FeAl (iron monoaluminide) (Pm-3m), vanadium-on-Al substitution, 1/16 substitution by DFT (PBEsol) → lattice parameter along the a axis 2.842 angstrom, avg. dopant–NN distance (8 neighbors) 2.441 angstrom, volume change per atom -0.366 %
InGaAlSb3 (P2) by r2SCAN meta-GGA → lattice parameter along the a axis 6.290 angstrom, cell length b 6.309 angstrom, unit-cell parameter c 9.900 angstrom
TiAg3Zn12 (P4/mmm), point defect Au_Ag (site 1 of 2), 1/6 substitution by r2SCAN meta-GGA → lattice parameter along the a axis 4.012 angstrom, unit-cell parameter c 14.72 angstrom, avg. dopant–NN distance (12 neighbors) 2.762 angstrom, volume change per atom 0.054 %
Ti2In5 (P4/mbm), point defect Pd_In (site 2 of 2), 1/20 substitution by DFT (PBEsol) → lattice parameter along the a axis 9.899 angstrom, unit-cell parameter c 2.948 angstrom, avg. dopant–NN distance (10 neighbors) 2.940 angstrom, volume change per atom -1.325 %
NbMo3S7Se (Pm), point defect Cr_Mo (next to 6 S), 1/6 substitution by r2SCAN+D3(BJ) → lattice parameter along the a axis 5.576 angstrom, cell length b 3.230 angstrom, unit-cell parameter c 12.30 angstrom, avg. dopant–NN distance (6 neighbors) 2.364 angstrom, volume change per atom -0.326 %
MgNi2Cu3 (C2/m), Co substituting for Cu, 1 in 18 by DFT (PBEsol) → lattice parameter along the a axis 8.820 angstrom, cell length b 5.093 angstrom, unit-cell parameter c 6.914 angstrom, avg. dopant–NN distance (12 neighbors) 2.543 angstrom, volume change per atom -0.300 %
Y4SnBi2 (I-42d), Pb substituting for Sn, 1 in 4 by r2SCAN meta-GGA → lattice parameter along the a axis 9.334 angstrom, unit-cell parameter c 9.409 angstrom, avg. dopant–NN distance (8 neighbors) 3.239 angstrom, volume change per atom 0.233 %
TiPt3 (I4/mmm) by r2SCAN meta-GGA → lattice parameter along the a axis 3.899 angstrom, unit-cell parameter c 7.953 angstrom, theoretical density 17.39 g/cm³, ⟨dNN⟩ 2.757 angstrom, min. internuclear distance 2.757 angstrom